Computed values

Task: estimate the HISS result for the (010) surface of V5Ru6Zn (Cmmm) (6.3 Å film).
Answer: calculated band gap 0.00 eV